r2SCAN+rVV10 run on BaTm2Se4 (space group Pnma) (remark: 4f moments left out) finished: net spin moment = 0.00 μB/atom
r2SCAN+rVV10 run on CdSn2As2 (space group R-3m) finished: net spin moment = 0.00 μB/atom
r²SCAN run on AgCd₂GaO₄ (space group I4̄2m) finished: net spin moment = 0.00 μB/atom
r²SCAN run on Ca₂Nb₈O₁₁ (space group I4/mmm) finished: net spin moment = 0.00 μB/atom
B3LYP run on Ba₇LuW₈O₃₂ (space group I4̄) (remark: the magnetic order is undecided) finished: net spin moment = 0.02 μB/atom
HSE06 run on LaSnSbO₆ (space group P312) finished: net spin moment = 0.00 μB/atom
r2SCAN+rVV10 run on HfTiN₂ (space group P4/mmm) finished: net spin moment = 0.00 μB/atom
r²SCAN run on ZnBe₃Se₄ (space group P4̄3m) finished: net spin moment = 0.00 μB/atom
r2SCAN+rVV10 run on Na5P3O10 (space group C2/c) finished: net spin moment = 0.00 μB/atom
r2SCAN+rVV10 run on rhombohedral perovskite praseodymium orthoaluminate (remark: 4f moments left out) finished: net spin moment = 0.00 μB/atom
r2SCAN+rVV10 run on Y₂Ag₂InSn (space group P3m1) finished: net spin moment = 0.00 μB/atom
HSE06 run on Ga₅As₃Te₃ (space group Cm) finished: net spin moment = 0.00 μB/atom
r²SCAN run on MgIr₂Al (space group Fm3̄m) finished: net spin moment = 0.00 μB/atom
r2SCAN+U run on CaV₄O₆ (space group P2₁/m) finished: net spin moment = 0.00 μB/atom
r2SCANh run on Ca₁₂Bi₈Ge₁₁SiO₄₈ (space group I4̄) finished: net spin moment = 0.00 μB/atom
r2SCAN+rVV10 run on Ba3HfTa4O15 (space group Pc) finished: net spin moment = 0.00 μB/atom
r2SCAN+U run on RbCrF4 (space group P4/mbm) finished: net spin moment = 0.00 μB/atom
r²SCAN run on PbLu₂O₂ (space group I4/mmm) finished: net spin moment = 0.00 μB/atom
r2SCAN+rVV10 run on CdZnS2 (space group P-4m2) finished: net spin moment = 0.00 μB/atom
HSEsol run on Cs7NaHg4Ge4Te16 (space group C2) finished: net spin moment = 0.00 μB/atom
r²SCAN run on V3Cr3C (space group Fd-3m) finished: net spin moment = 0.00 μB/atom
r2SCAN+rVV10 run on Y₂Zr₃Ge₄ (space group Pnma) finished: net spin moment = 0.16 μB/atom
r²SCAN run on Ti₃IrO (space group Cmcm) finished: net spin moment = 0.00 μB/atom
r2SCAN+rVV10 run on Tl₂ThTe₃ (space group C2/m) finished: net spin moment = 0.00 μB/atom
r2SCAN+U run on johannsenite (CaMnSi₂O₆) finished: net spin moment = 0.00 μB/atom
r2SCAN+rVV10 run on alpha'-distrontium silicate finished: net spin moment = 0.00 μB/atom
r²SCAN run on NaTbSe₂ (space group R3̄m) (remark: 4f moments left out) finished: net spin moment = 0.00 μB/atom
r2SCAN+rVV10 run on GaSnTe (space group R3̄m) finished: net spin moment = 0.00 μB/atom
r²SCAN run on Ni₃CdN (space group Pm3̄m) finished: net spin moment = 0.00 μB/atom
PBEsol run on full-Heusler Ni₂NbGa finished: net spin moment = 0.00 μB/atom
r2SCAN+rVV10 run on Sc3MgO (space group Pm-3m) finished: net spin moment = 0.00 μB/atom
r²SCAN run on zinc-blende LiF (space group F-43m) finished: net spin moment = 0.00 μB/atom